According to DFT (PBE), CdMnO2 [R-3m, rhombohedral] ((0001) in-plane biaxial strain of -1.2%) has a lattice constant a of 3.225 Å, a lattice constant c of 16.26 Å, a density of 6.780 g/cm³, a mean distance to the nearest neighbour of 2.264 Å, a shortest distance from Mn to its first shell of neighbours of 2.222 Å and a longest distance from Mn to its first shell of neighbours of 2.222 Å.
According to DFT (PBE), tetragonal strontium hafnate [I4/mcm, tetragonal] (-2.4% biaxial (001) strain at constant perpendicular cell length) (remark: doubtful) has a hole mass (harmonic mean over directions) of 0.757 m_e and an energy relative to the unstrained cell of 18.72 meV/atom.
At the DFT (PBEsol) level, ScB4As5 [R3m, rhombohedral] shows a volume of 15 Å³ per atom.
At the DFT (LDA) level, ZrPtS2Se2 [C2/m, monoclinic] ((100) in-plane biaxial strain of +0.5%) shows an energy relative to the unstrained cell of 0.387 meV/atom and a mean in-plane stress, positive in tension of 0.593 GPa.